First-principles data

complex of TaH₂Br₃ with AlH₂Br formed when TaHBr₄ and AlH₃ exchange ligands in the gas phase, spin-zero state by ωB97M-V//ωB97X-D3(BJ) (remark: not checked against measurements) => relative enthalpy at 298 K (vs. separated reactants) -160.2 kJ mol⁻¹
product complex of the gas-phase ligand exchange SiF4 + Al(N(CH3)2)3 → SiF3N(CH3)2 + Al(N(CH3)2)2F, spin-zero state by r2SCAN-D4//ωB97X-D3(BJ) (remark: not checked against measurements) => relative enthalpy at 298 K (vs. separated reactants) -151.3 kJ mol⁻¹